r²SCAN+rVV10 run on otherwise clean Si(001)-2×1, strained by +3.0% in its plane, reaction PH2* → PH* + H* (decomposition of an adsorbed fragment; the group's H moves to a surface Si atom that is two bonds from its site, and its P atom bonds to a surface Si atom that is two bonds from its site) at the two atoms of one dimer (Si-PH2 and Si-H), 2.51 nm² cell (remark: this method missed its lab check on barriers; a bare dimer is flat rather than buckled in some state; a spin crossing wasn't calculated; a structure isn't fully relaxed; its electronic state is in doubt; on this stretched face a flat dimer may be lower) finished: reverse barrier height E_b,rev = 1.20 eV
r²SCAN+rVV10 run on near-interface O vacancy in SiO2/Si(001), 0.0 Å into the Si from interface 1, total charge 0, reaction: Si-Si + H2 → Si-H + H-Si (remark: one path at one site in one model; the products have a lower arrangement; not checked against measurements) finished: back-reaction barrier, E_b,rev = 1.62 eV